{"formula": "ZnMg3O4", "sg": "C2/m", "case": "Zn_i^{0} center, 32-atom supercell, referenced to the pure elements", "xc": "SevenNet-0 (machine-learned potential)", "defect formation energy [eV]": 4.3}
{"formula": "ZnRh3La2Si4", "sg": "P-4m2", "case": "V_Si^{0} center (site 2 of 3), 40-atom supercell, referenced to the pure elements", "xc": "SevenNet-0 (machine-learned potential)", "defect formation energy [eV]": 1.9}